According to r2SCAN, NaLaPb2O6 (space group P4/mmm, #123) has a mass per unit volume of 7.449 g/cc, a mean nearest-neighbour (NN) spacing of 2.274 Å, a lattice constant a of 4.173 Å, a c lattice constant of 8.607 Å and an average Pb-site bond length (6 nearest neighbors) of 2.137 Å.
At the r2SCAN level, TaTiNbMo3 (space group Cm, #8) shows a mass per unit volume of 10.23 g/cc and a mean nearest-neighbour (NN) spacing of 2.725 Å.
At the PBEsol level, TlSbSe2 (space group R-3m, #166) shows a mass per unit volume of 7.302 g/cc, a mean nearest-neighbour (NN) spacing of 2.956 Å, a lattice constant a of 4.150 Å, a c lattice constant of 22.14 Å and an average Tl-site bond length (6 nearest neighbors) of 3.179 Å.
At the r2SCAN level, CaIr5 (space group P6/mmm, #191) shows a mass per unit volume of 15.95 g/cc, a mean nearest-neighbour (NN) spacing of 2.706 Å, a lattice constant a of 5.295 Å, a c lattice constant of 4.294 Å and an average distance from the Ir site to its first coordination shell of 2.639 Å.
Experiment gives CrSi (B20, P213) a density of 5.22 g/cm³. At the r2SCAN level, CrSi (space group P2_12_12_1, #19) shows a mass per unit volume of 5.616 g/cc, a mean nearest-neighbour (NN) spacing of 2.284 Å, a lattice constant a of 4.558 Å, a unit-cell parameter b of 4.558 Å, a c lattice constant of 4.559 Å and an average Si-site bond length (13 nearest neighbors) of 2.616 Å.
At the r2SCAN level, CuMoO4 (space group P4/nbm, #125) shows a mass per unit volume of 5.877 g/cc, a mean nearest-neighbour (NN) spacing of 1.880 Å, a lattice constant a of 5.132 Å, a c lattice constant of 4.796 Å and an average Cu-site bond length (8 nearest neighbors) of 2.232 Å.
According to r2SCAN, Nb2CoAl4 (space group Cm) (spins alternating (010) planes) has a mass per unit volume of 5.445 g/cc and a mean nearest-neighbour (NN) spacing of 2.607 Å.
At the r2SCAN+D3(BJ) level, ordered Hf0.5Ti0.5Se2 (space group C2/c, #15) shows a mass per unit volume of 6.375 g/cc, a mean nearest-neighbour (NN) spacing of 2.562 Å, a lattice constant a of 12.65 Å, a unit-cell parameter b of 7.299 Å, a c lattice constant of 13.77 Å and a β (conventional cell) of 117.3 deg.